At the HSE06 level, Ga_{Pb} in orthorhombic PbCl₂ (1 of 8 replaced) shows a calculated largest energy gap near the Fermi level of 1.792 eV, a calculated highest occupied to lowest unoccupied eigenvalue gap of 1.719 eV, a total spin magnetic moment of the cell of 1 μ_B and a largest on-site spin moment of 0.432 μ_B. As measured, undoped PbCl2 (orthorhombic, Pnma) has a band gap of 4.88 eV (298 K).
At the HSE06 level, H_{F} (site 2 of 3) in SbAuF₆ (P1̄) (1 of 24 replaced) shows a calculated largest energy gap near the Fermi level of 3.415 eV and a calculated highest occupied to lowest unoccupied eigenvalue gap of 3.415 eV.
According to HSE06, Al₃Ga₄N₅P₂ (Cm) has a calculated largest energy gap near the Fermi level of 0.448 eV and a calculated highest occupied to lowest unoccupied eigenvalue gap of 0.448 eV.
According to HSE06, neutral Zn_{S} in ordered ZnS₀.₂₅Se₀.₇₅ (P3m1) (32-atom simulation cell) has a calculated largest energy gap near the Fermi level of 1.133 eV.